## ZrWN2 [P-6m2]
BLYP results
density of states within about 0.4 eV of the Fermi level: 0.374 states/eV per atom

## HfZrN₂ [Pmma, orthorhombic], W_Hf, dopant: W, 12.5%
GGA-PBEsol results
density of states within about 0.4 eV of the Fermi level: 0.284 states/eV per atom